Simulation summary

Zr3MoSe6 [R-3, No. 148] by GGA-PBEsol → net moment 0.10 μB per atom
NpPd2Si2 [I4/mmm, No. 139] by PBEsol+SOC (remark: not the ground state) → net moment 0.65 μB per atom
V2CrMo [P4/mmm, No. 123], fixed V2CrMn cell by rSCAN → net moment 0.00 μB per atom
Mn2OsSi [F-43m, No. 216], fixed Mn2FeSi cell by OFR2 → net moment 0.51 μB per atom
MnCo2Pb [Fm-3m, No. 225] by PBEsol+SOC → net moment 1.27 μB per atom
Fe2Co3Zn [P-3m1] by r²SCAN → net moment 1.64 μB per atom
VAsSiO [Pmma, No. 51], fixed CrAsSiO cell by LDA → net moment 0.30 μB per atom
TaMnGe [P-62m, No. 189] by mBEEF → net moment 0.92 μB per atom
Nd2ScNO3 [I4mm, No. 107] by HSE12s → net moment 0.86 μB per atom
Ba3Ni2O6 [I4/mmm, No. 139] by GGA-PBEsol → net moment 0.16 μB per atom
Co2NiGe3 [P4/mmm, No. 123] by TM → net moment 0.26 μB per atom
Co6CAs2 [P-31m, No. 162], at 10 GPa by HSE03 → net moment 1.07 μB per atom